Simulation summary

- monoclinic HfO2 [P21/c], Sn on Hf's site next to interstitial H, net spin 1 μB at charge 0 and 0 μB at charge -1, in a metastable form at charge -1: HSE06 (remark: one charge is never the lowest (negative U)) total mass-weighted distortion ΔQ (0/-1) 1.96 amu^½ Å, ΔR_max between charge states 0 and -1 0.18 angstrom
- a Ge vacancy near the interface of GeO2 on Ge(001), 0.1 Å into the amorphous GeO2 from interface 2, at a site bonded to 1 Ge + 3 O: HSE06 (remark: one site in one model; one charge is only metastable; the defect moves or rebonds away from this site; includes a wider rearrangement of the stack; this method missed its lab check; includes rebonding) mass-weighted distortion ΔQ (0/-1) 34.0 amu^½ Å